Simulation summary

(0 0 1) Ge₂Si₃ surface (C2/m, No. 12), H-passivated thin film, t = 10.6 Å
functional: DFT (r2SCAN)
VBM depth below vacuum: 5.03 eV

(101̄1) hcp elemental cadmium surface (P6₃/mmc, No. 194), 14.3 Å slab
functional: DFT (PBE)
remark: doubtful: the cells may differ in a second way, such as a distortion that only some of them made, so their differences needn't come from the stated change
E_surf: 0.35 J m⁻²
experimental value: Cd (phase not stated): mean surface energy 0.67 J/m² (573 K)

Hf3Zr2N5 (Immm), neutral N vacancy (site 3 of 3), 30-atom cell, from the pure elements
functional: MACE-MPA-0 (machine-learned potential)
E_f: 2.94 eV

SrMg2N2 (P-3m1), (11-20) surface, 3.6 Å film
functional: PBE+D3(BJ)
VBM depth below vacuum: 2.55 eV